{"formula": "V6O7F5", "sg": "P1, #1", "xc": "r²SCAN+U", "V 3d electron count per atom (filled states)": 3.0, "centroid of the occupied V 3d PDOS (E_VBM = 0) [eV]": -2.87, "O 2p electron count per atom (filled states)": 4.9, "centroid of the occupied O 2p PDOS (E_VBM = 0) [eV]": -4.45, "F 2p electron count per atom (filled states)": 5.6, "centroid of the occupied F 2p PDOS (E_VBM = 0) [eV]": -6.90}
{"formula": "C10H12N2O5", "sg": "P2_1, #4", "xc": "r²SCAN+rVV10", "N 2p electron count per atom (filled states)": 3.5, "centroid of the occupied N 2p PDOS (E_VBM = 0) [eV]": -4.65}
{"formula": "Au2AgGa", "sg": "P2_1/c, #14", "xc": "r²SCAN", "Au 5d electron count per atom (filled states)": 9.7, "centroid of the occupied Au 5d PDOS (E_F = 0) [eV]": -4.79, "Ag 4d electron count per atom (filled states)": 9.8, "centroid of the occupied Ag 4d PDOS (E_F = 0) [eV]": -4.76, "Ga 4s electron count per atom (filled states)": 1.4, "centroid of the occupied Ga 4s PDOS (E_F = 0) [eV]": -6.32}
{"formula": "Sr6FeTi3O14", "sg": "P4mm, #99", "xc": "r²SCAN+U", "Fe 3d electron count per atom (filled states)": 5.6, "centroid of the occupied Fe 3d PDOS (E_F = 0) [eV]": -6.27, "Ti 3d electron count per atom (filled states)": 1.9, "centroid of the occupied Ti 3d PDOS (E_F = 0) [eV]": -3.97, "O 2p electron count per atom (filled states)": 5.1, "centroid of the occupied O 2p PDOS (E_F = 0) [eV]": -2.80}
{"formula": "C4H16N2O8S2Zn", "sg": "C2/m, #12", "xc": "r²SCAN+rVV10", "C 2p electron count per atom (filled states)": 3.2, "centroid of the occupied C 2p PDOS (E_VBM = 0) [eV]": -4.28, "O 2p electron count per atom (filled states)": 4.9, "centroid of the occupied O 2p PDOS (E_VBM = 0) [eV]": -2.59, "S 3p electron count per atom (filled states)": 1.2, "centroid of the occupied S 3p PDOS (E_VBM = 0) [eV]": -5.80}
{"formula": "Zr6CO2N3", "sg": "C2/m, #12", "xc": "r²SCAN", "Zr 4d electron count per atom (filled states)": 2.6, "centroid of the occupied Zr 4d PDOS (E_F = 0) [eV]": -4.14, "C 2p electron count per atom (filled states)": 3.3, "centroid of the occupied C 2p PDOS (E_F = 0) [eV]": -4.02, "O 2p electron count per atom (filled states)": 5.0, "centroid of the occupied O 2p PDOS (E_F = 0) [eV]": -6.97}
{"formula": "C15H19AgBrN3O", "sg": "P-1, #2", "xc": "r²SCAN+rVV10", "Ag 4d electron count per atom (filled states)": 9.8, "centroid of the occupied Ag 4d PDOS (E_VBM = 0) [eV]": -2.58, "C 2p electron count per atom (filled states)": 2.8, "centroid of the occupied C 2p PDOS (E_VBM = 0) [eV]": -5.58, "O 2p electron count per atom (filled states)": 4.6, "centroid of the occupied O 2p PDOS (E_VBM = 0) [eV]": -4.73}
{"formula": "BiAlBr6", "sg": "P-1, #2", "xc": "r²SCAN+rVV10", "Bi 6s electron count per atom (filled states)": 2.0, "centroid of the occupied Bi 6s PDOS (E_VBM = 0) [eV]": -9.49, "Bi 6p electron count per atom (filled states)": 2.0, "Al 3p electron count per atom (filled states)": 1.6, "Br 4p electron count per atom (filled states)": 5.3, "centroid of the occupied Br 4p PDOS (E_VBM = 0) [eV]": -1.53}
{"formula": "GaGeSb", "sg": "R-3m, #166", "xc": "r²SCAN+rVV10", "Ga 4s electron count per atom (filled states)": 1.1, "centroid of the occupied Ga 4s PDOS (E_F = 0) [eV]": -6.97, "Ga 4p electron count per atom (filled states)": 2.1, "centroid of the occupied Ga 4p PDOS (E_F = 0) [eV]": -3.61, "Ge 4s electron count per atom (filled states)": 1.4, "centroid of the occupied Ge 4s PDOS (E_F = 0) [eV]": -9.35}
{"formula": "Sr2As6O11", "sg": "P1, #1", "xc": "r²SCAN", "As 4s electron count per atom (filled states)": 1.3, "centroid of the occupied As 4s PDOS (E_VBM = 0) [eV]": -7.19, "As 4p electron count per atom (filled states)": 1.8, "centroid of the occupied As 4p PDOS (E_VBM = 0) [eV]": -4.03, "O 2p electron count per atom (filled states)": 5.0, "centroid of the occupied O 2p PDOS (E_VBM = 0) [eV]": -3.24}
{"formula": "AgCoPdO4", "sg": "Imma, #74", "xc": "r²SCAN+U", "O 2p electron count per atom (filled states)": 4.9, "centroid of the occupied O 2p PDOS (E_VBM = 0) [eV]": -4.20}
{"formula": "InAl2CrSe6", "sg": "C2/c", "xc": "r²SCAN", "Se 4p electron count per atom (filled states)": 4.6, "centroid of the occupied Se 4p PDOS (E_VBM = 0) [eV]": -2.59}
{"formula": "Pd6Cu5P", "sg": "Immm, #71", "xc": "r²SCAN", "Pd 4d electron count per atom (filled states)": 9.4, "centroid of the occupied Pd 4d PDOS (E_F = 0) [eV]": -3.21, "Cu 3d electron count per atom (filled states)": 9.8, "centroid of the occupied Cu 3d PDOS (E_F = 0) [eV]": -2.27, "P 3p electron count per atom (filled states)": 3.4, "centroid of the occupied P 3p PDOS (E_F = 0) [eV]": -5.60}
{"formula": "MgNiAs", "sg": "P4/nmm, #129", "xc": "r²SCAN", "Ni 3d electron count per atom (filled states)": 9.0, "centroid of the occupied Ni 3d PDOS (E_F = 0) [eV]": -1.95, "As 4s electron count per atom (filled states)": 1.7, "centroid of the occupied As 4s PDOS (E_F = 0) [eV]": -12.01, "As 4p electron count per atom (filled states)": 4.4, "centroid of the occupied As 4p PDOS (E_F = 0) [eV]": -4.22}
{"formula": "LiAc3Cr2O9", "sg": "C2, #5", "xc": "r²SCAN+U", "O 2p electron count per atom (filled states)": 4.8, "centroid of the occupied O 2p PDOS (E_VBM = 0) [eV]": -2.70}
{"formula": "CrTe2", "sg": "Cmce, #64", "xc": "r²SCAN+rVV10", "Cr 3d electron count per atom (filled states)": 4.9, "centroid of the occupied Cr 3d PDOS (E_F = 0) [eV]": -1.79, "Te 5s electron count per atom (filled states)": 1.8, "centroid of the occupied Te 5s PDOS (E_F = 0) [eV]": -10.83, "Te 5p electron count per atom (filled states)": 4.3, "centroid of the occupied Te 5p PDOS (E_F = 0) [eV]": -2.42}